| formula | symmetry | case | theory | remark | result |
|---|---|---|---|---|---|
| a free-standing (010) film of 6 cation layers cut from polar orthorhombic (Pca21) Hf0.5Zr0.5O2 | - | polar axis c, Hf and Zr in alternate planes, 2×1 cell, bare, doped with 1 Ge for Hf per 53 Å² cell, dopants in the outermost cation layer | LDA on r2SCAN+rVV10 geometries | not checked against measurements | solution energy (rutile GeO2 consumed, monoclinic HfO2 formed) -0.240 eV per Ge; Δ(E_vac,near − E_vac,far) on doping (faces near to and far from the dopants) -0.23 eV |
| amorphous In-Ga oxide (In:Ga = 1:2) | - | O atom (bonded to 1 In and 2 Ga; 3.82 Å from the defect) at interstitial H (charge -1; as a hydroxyl; nearest metals Ga at 2.5 Å, In at 2.7 Å, Ga at 2.8 Å, Ga at 3.0 Å and In at 3.1 Å) | DFT-r2SCAN | not checked against measurements; a learned potential made the glass; metals trap two of the electrons, and in HSE06 such forms are almost never as stable as charge +1; without the cell's charged background, about 0.2 eV higher per unit of positive charge; with the core hole its sign may differ | initial-state ΔBE(O 1s) vs. the O mean in the defect-free film -0.30 eV; initial-state O 1s core-level binding energy shift relative to the same atom in the defect-free structure -0.08 eV |
| wurtzite GaN | No. 186 | P(N)-Cd(Ga) pair, charge 0, spin 1/2, about Cs symmetry, nucleus: Ga with 3 N at 1.92 to 1.94 Å and 1 P at 2.22 Å, 2.22 Å from the atom with the most spin, mean of 2 alike | PBEsol on HSE06 geometries | the isotropic part lacks core polarization | isotropic hyperfine parameter a(⁶⁹Ga) -36.5 MHz; axial hyperfine coupling constant b of ⁶⁹Ga (with A∥ = a + 2b) 1.68 MHz |
| H loss from Si3H8* to give SiH3SiH2SiH2* and H* on the Si-terminated (110) facet of Mo3Si already carrying 8.9 Si adatoms per nm² | - | slab area 1.35 × 10⁻¹⁴ cm² per cell | r2SCAN+rVV10//rev-vdW-DF2 | the same calculation in rev-vdW-DF2 missed its lab check on clean surfaces' barriers; it binds differently on the clean surface | TS energy shift, covered minus clean surface, gas-referenced 1.89 eV |
| bare (001) facet of the β polymorph of Mo2N | - | ordered monolayer of the carboxylic acid C19H38O2 (R-COOH → RCOO* + ½ H2, R = octadecyl) | BEEF-vdW on rev-vdW-DF2 geometries | this kind of calculation missed its lab check; r2SCAN+rVV10's magnetism here may be an artefact | packing density with the lower energy per molecule (3.69 vs. 5.54) 3.69 molecules/nm² |
| m-ZrO2 | - | Ti(Zr)-F(O) pair, lowest-energy configuration for each charge state | DFT-r2SCAN | the supercell may bias an open shell's anisotropy; not checked against measurements | dΔE_f/dε for (001) in-plane biaxial strain (positive in tension), q = -1, εF = 0 at the VBM -32 meV/%; strain sensitivity of the charged-state formation energy at the VBM, q = -1, uniaxial tensile stress along [100], signed per unit tensile strain -49 meV/% |
| reconstructed clean m-HfO2(001) surface, subsequently with S substituted for O at 8.5 nm⁻² | - | recoil ejection of HfS4 from the surface, outward-normal kick to the whole HfS4 group incl. shared ligands, 2 Hf-O and 7 S-Hf bonds to the surface, Hf 1.38 Å below the highest atom, 1.06 nm² cell, 0 K, one trajectory, 17.59 eV recoil, departing fragment = kicked atoms plus ligands that stayed on them, minus any that broke away | r2SCAN molecular dynamics | - | total on-site magnetic moment of the departing fragment's atoms at 173.79 fs 0.00 μ_B; total on-site magnetic moment of the departing fragment's atoms at 194.79 fs 0.00 μ_B; total on-site magnetic moment of the departing fragment's atoms at 242.64 fs 0.00 μ_B; total on-site magnetic moment of the departing fragment's atoms at 296.81 fs 0.00 μ_B |
| C on Si's site near the interface of nitrided SiO2 on the polar faces of 4H-SiC | - | 1.1 Å into the 4H-SiC from interface 2, the C face, (000-1), of 4H-SiC against nitrided SiO2, at a site bonded to 2 C + 2 N | TASK | one site in one model; includes a wider rearrangement of the stack; its rebonding leaves an atom further out short of a bond; not converged with the cell's size; the same calculation in HSE06 missed its lab check | effective correlation energy U_eff at charge state +1 -0.14 eV |
| the reaction SiH2I2* → SiHI2* + H* on Si/Ti-terminated Ti5Si3(0001) | - | - | harmonic transition-state theory on RPBE//rev-vdW-DF2 | the program warned about an electronic state; the barrier may be too low, as DFT didn't follow the whole path; it probably has a faster way to split | log10 kb (s⁻¹ per site, unit coverages) at 300 °C -0.4; reactive sticking coefficient at 300 °C (log10) 0.0 |
| orthorhombic Pca2_1 ZrO2 with La and Sc on 3.12% and 3.12% of the cation sites and compensating V_O on 1.56% of the O sites | - | fully relaxed, one Zr30LaScO63 special quasirandom structure (SQS), single-domain, x_1 along the long axis and x_3 along P, with P referenced to fluorite | DFT-PBEsol | not checked against measurements | piezoelectric stress constant e33 -1.54 C/m2; piezoelectric stress constant e31 -1.39 C/m2; piezoelectric stress constant e32 -1.89 C/m2; piezoelectric stress constant e15 -0.24 C/m2; piezoelectric stress constant e24 0.70 C/m2 |
| F in-diffusion at Co/Si-terminated CoSi2(110) | - | most weakly bound atom of a 4.9 atoms/nm² F adlayer (4 per cell), the rest remaining adsorbed, from its most stable subsurface site within 2.15 Å of the surface to its most stable site at a depth of 2.15–4.3 Å | BEEF-vdW + harmonic transition-state theory on rescaled rev-vdW-DF2 geometries and vibrations | not checked against measurements; metastable, as a structure with a displaced host atom lies over 1 eV lower | log₁₀(k/s⁻¹) at 200 °C 8.0; log₁₀(k/s⁻¹) at 300 °C 8.9; log₁₀(k/s⁻¹) at 400 °C 9.6 |
| intermediate in the formation of Ir(NH2NH)Cl2 and HCl from IrCl3 and N2H4 by vapor-phase protonolysis | - | triplet, whose only reacting bonds are the old H-N and the new Ir-N | r2SCAN-D4//ωB97X-D3(BJ) | not checked against measurements; strong spin-orbit coupling is left out | enthalpy minus the summed enthalpies of the isolated reactants, all at 298 K -78.0 kJ/mol |
| amorphous In-Ga oxide (In:Ga = 2:1) | - | O atom (bonded to 3 In and 1 Ga; 3.12 Å from the defect) at interstitial H (charge +1; as a hydroxyl; nearest metals In at 2.3 Å, Ga at 2.4 Å, Ga at 2.7 Å, In at 3.0 Å and In at 3.2 Å) | HSE06 on r2SCAN geometries | such values missed their lab check; a learned potential made the glass; the sign means little, as η is near 1 | C_Q(¹⁷O) 2.33 MHz |
| α-quartz SiO2 | No. 154 | Cu(i)-Ge(Si) pair, lowest-energy configuration for each charge state | DFT-r2SCAN | the supercell may bias an open shell's anisotropy; not checked against measurements | minimum principal component of the elastic dipole tensor, charge state +2, Fermi level at the valence band maximum (positive for expansion) -1.9 eV; intermediate principal value of the elastic dipole tensor (positive = expansive) for charge state +2, Fermi level at the VBM -0.6 eV; highest elastic dipole principal value for the defect with charge +2, Fermi level at the top of the valence band (expansion positive) 4.6 eV |
| H-terminated InN(0001) apart from the reaction site | - | reaction OH* + H* → O* + H2(g) (elimination from an adsorbed fragment; the group's H leaves with the other site's H) at two neighbouring top atoms (In-OH and In-H), H on 3 of every 4 surface atoms, 1.30 nm² slab cell | RPBE//r2SCAN+rVV10 | not checked against measurements; the surface rearranged as it relaxed | E_act 1.28 eV; reverse activation energy from the adsorbed products 0.50 eV |
| rutile TiO2 | - | Ta(Ti), charge 0, spin 1/2, about C2v symmetry, nucleus: Ti with 6 O at 1.93 to 2.00 Å, 3.56 Å from the atom with the most spin, mean of 2 alike | DFT-HSE06 | hardly checked against measurements for such a metal; the defect's images may have set the spin's place; the orbital term is left out, and may be large | axial component of the ⁴⁷Ti hyperfine tensor, (A∥ − a_iso)/2 -0.40 MHz |
| non-crystalline In-Zn oxide of metal composition In:Zn = 1:1 | - | O atom (bonded to 3 In and 1 Zn; 2.14 Å from the defect) at an O vacancy (charge +2; the missing O was bonded to 3 In and 1 Zn; nearest metals In at 2.0 Å, Zn at 2.2 Å, In at 2.4 Å, In at 2.5 Å and In at 3.5 Å) | DFT-r2SCAN | such values missed their lab check; a learned potential made the glass | C_Q(¹⁷O) -3.29 MHz; quadrupole asymmetry parameter η 0.77 |
| Σ13 [001](510) symmetrical tilt grain boundary in fcc gold | - | - | PBEsol + spin-orbit coupling + Landauer transport | the same calculation in r2SCAN missed its lab check | resistance–area product (RA) 0.206 fΩ m²; average electron reflection coefficient 15.3 %; Landauer conductance per unit cross-sectional area 0.7443 ×10¹⁵ S/m² |
| interstitial nitrogen near the interface of SiO2 on Si3N4 | - | site in a-SiO2 at 1.2 Å from interface no. 1, bound to 1 N in the +3 state and to 3 Si in the -3 state | DFT-r2SCAN | one site in one model; a metastable level in HSE06; includes a wider rearrangement of the stack; the defect moves or rebonds away from this site; its depth differs with its charge; the same calculation in HSE06 missed its lab check | (-1/-2) charge transition level above the VBM of amorphous Si3N4 2.71 eV |
| non-crystalline Ga-Zn oxide of metal composition Ga:Zn = 5:1 | - | O atom (neighbours Ga at 1.85 Å (which has 4 O), Ga at 1.87 Å (4 O), Zn at 2.00 Å (4 O); 2.5 Å from the defect) at an O vacancy holding one H (charge +1; as H on metal; the missing O was bonded to 2 Ga and 1 Zn; nearest metals Ga at 1.7 Å, Zn at 2.0 Å, Ga at 2.5 Å, Ga at 2.8 Å and Ga at 3.2 Å) | DFT-r2SCAN | such values missed their lab check; a learned potential made the glass | C_Q(¹⁷O) 5.54 MHz; quadrupole asymmetry parameter η 0.45 |
| SiC | No. 186 | Si-site B at the C core of the vacancy-type Frank partial dislocation, 4H polytype, b = 1/4[0001], line direction ⟨11-20⟩, fault plane (0001), lowest-energy core found, one defect every 12.3 Å along the line | HSE06 on r2SCAN geometries | the same calculation in r2SCAN missed its lab check in Si | binding energy to the dislocation (positive = attractive) at a Fermi level 0.74 eV above the VBM 3.12 eV; binding energy to the dislocation (positive = attractive) at a Fermi level 2.27 eV above the VBM 1.03 eV |
| α-AlF3(01-12) at its sixfold-coordinated site | - | reaction Al* + 3 F* + 2 CH3SH(g) → Al vacancy + AlF(SCH3)2(g) + 2 HF(g) at a top Al atom (originally bonded to 6 F), periodic surface cell, 1.92 nm² in area | HSE06-D3(BJ)//r2SCAN+rVV10 | r2SCAN+rVV10 missed its lab check on which materials etch | ΔE_rxn per atom removed (overall reaction) 6.60 eV |
| gaseous YCl3(py) | - | name: trichloro(pyridine)yttrium | binary-encounter-Bethe (BEB) theory on Hartree-Fock orbitals with an ωB97M-V threshold | not checked against measurements | maximum total ionisation cross section by electron impact 24.2 Å²; position of the maximum in the electron ionisation cross-section 74 eV |
| (11-20) Zn surface | No. 194 | Zn site 0.19 Å under the highest surface atom, stepped slab, 15.7 Å thick, 4.52 × 9.84 Å² cell | DFT-r2SCAN | may depend on the slab's thickness | Bader effective charge Q 0.04 e; d_min(Zn-Zn) 2.551 angstrom |
| Ga7AlAs8 | F-43m | Cr on Al's site, an ordered alloy | r2SCAN with HSE06 band edges | spin-orbit coupling matters here, and is left out; less sure for a partly filled d or f shell; this method missed its lab check | (1+/0) CTL above the VBM 0.33 eV; (1+/0) CTL below the CBM 1.15 eV; (0/1-) CTL above the VBM 0.88 eV; (0/1-) CTL below the CBM 0.61 eV |
| hexagonal La2O3 | P-3m1 | Fe on La's site | r2SCAN with HSE06 band edges | such peaks were too low in GaN; this method missed its lab check on levels | vertical emission energy for radiative hole capture by the -1 state 1.79 eV |
| Si-N bond breaking by H3PO4(aq) in SiCN modeled as a SiF3-NHCH3 cluster | - | 3 extra explicit H2O, [etchant] = 1 M, associative pathway | ωB97M-V/SMD//B3LYP-D4 | this method missed its lab check; no saddle was found, so a constrained structure stands in for it | relative Gibbs energy of TS1 (Si-O formation, 25 °C, separated reactants taken as zero) 34.1 kJ/mol |
| second transition state in the aqueous cleavage of the Si-O bond of Si(CF3)(OH)2-OSiH3 (a cluster model of a low-k film or a silane's monolayer) by H3PO4 | - | 3 further explicit waters, etchant at 1 mol/L, associative path; at this point: H transfer | ωB97M-V/SMD//B3LYP-D4 | - | Si-O Wiberg bond order (bond to the leaving group) 0.45; q_IAO(central Si) 1.74 e; intrinsic atomic orbital (IAO) charge of the departing oxygen -0.91 e |
| reaction AlH3(N(CH3)3)* → AlH2(N(CH3)3)* + H* on Al-terminated θ-CuAl2(001) precovered with 2.2 hfac per nm² | - | 1.83 nm² cell, hfac: hexafluoroacetylacetonate | harmonic transition-state theory on rev-vdW-DF2 | this method missed its lab check on clean surfaces' barriers; the surface itself rearranges; the layer rearranges into a lower form than its reference; the layer has a lower arrangement that the search missed; counts from the reactant's rearranged layer; the top may be too high, as its layer is in a higher form than the reactant's; the search may have missed a lower arrangement of the layer; may be too fast, as any rise to the separated fragments isn't counted | log10 of the rate constant of the forward reaction in s⁻¹ at 200 °C 9.3; log10 of the rate constant of the forward reaction in s⁻¹ at 300 °C 10.1; log10 of the rate constant of the forward reaction in s⁻¹ at 400 °C 10.8 |
| O vacancy near the amorphous SiO2/β-Ga2O3(-201) interface | - | interface 2, depth 5.8 Å into a-SiO2, 2 silicon neighbors | TASK | one site in one model; not converged with the cell's size; the same calculation in HSE06 missed its lab check | ε(+2/0) − E_VBM(β-Ga2O3) 1.40 eV |
| the D022 Al3Ti(112) / 7 atomic planes of N-terminated rock-salt TiN(111) / D022 Al3Ti(112) junction | - | listed from the bottom up, matched at 3:10:3 surface cells, strained by up to 2.9%, each crystal's close-packed rows turned from the last one's by 28° then 28°, the two leads aligned | PBEsol + Landauer transport | the same calculation in r2SCAN missed its lab check on sharp joins of pure metals; an idealized interface; a lower structure may exist | resistance–area product (RA) 6.32 fΩ m²; average electron reflection coefficient 76.5 %; Landauer conductance per unit cross-sectional area 0.1210 ×10¹⁵ S/m² |
| Si(100)-(2×1), with one NH2 and one H on each dimer, and every NH2 on the same side of the row | - | band of the antisymmetric Hf-N stretch of N bonded to two C and Hf (mixed with the rock of CH3 bonded to C; rock of CH3 bonded to N; one mode per cell) at the reacting site after the step N-H* + Hf(NEtMe)4 → N-Hf(NEtMe)3* + HNEtMe, 1.2 nm² cell | r2SCAN+rVV10 | the product may have lower forms | mean bond distance of the stretching bonds 2.056 angstrom; bond-projected interatomic force constant in Cartesian coordinates 15.6 eV/Å²; relative contribution of the named vibration to the band 28 % |